Q: What does DFT-r2SCAN give for Y₂Cu₂Te (space group #187)?
A: The theoretical band gap is 0.00 eV.

Q: What does DFT-HSE06 give for LiIn₂S₃I (space group #8)?
A: The average electron effective mass is 0.29 m0.

Task: estimate the HLE16 result for Ca₂Al₂Te₅ (space group #164).
Answer: theoretical band gap 0.66 eV

Q: What does PET-MAD-S 1.6 (machine-learned potential) give for Y₅SeP₄ (space group #166)?
A: The compression modulus is 75 GPa.

Task: estimate the PET-OMAD-S (machine-learned potential) result for Mo3Ir2 (space group P4/mmm).
Answer: compression modulus 287 GPa

Task: estimate the DFT-PBEsol result for ScPd₅Al₄ (space group #123).
Answer: ΔHf -0.90 eV atom⁻¹

Task: estimate the WC result for BaLaPt₄ (space group #216).
Answer: ΔHf -0.91 eV atom⁻¹

Q: What does DFT (LDA) give for Mo3Au2 (space group I4/mmm)?
A: The DOS near EF (about ±0.2 eV) is 0.739 states/eV per atom.

Task: estimate the DFT-r2SCAN result for VCr (space group Imma).
Answer: ΔHf 0.04 eV atom⁻¹

Q: What does DFT-r2SCAN give for ordered In₀.₅Ga₀.₅P₀.₅Sb₀.₅ (space group #156)?
A: The c33 is 134.2 GPa, the c44 is 26.35 GPa, the Poisson's ratio (Hill) is 0.262, the Vickers hardness predicted by an empirical model is 5.165 GPa, the longitudinal acoustic velocity (polycrystalline average) is 4.543 km/s and the transverse acoustic velocity vT in polycrystalline form is 2.580 km/s.

Q: What does HSE12 give for K₂PuCl₆ (space group #12)?
A: The theoretical band gap is 3.85 eV.

Q: What does r2SCANh give for Hf2ZrSnS8 (space group P1) (at 1 GPa)?
A: The theoretical direct band gap is 1.626 eV.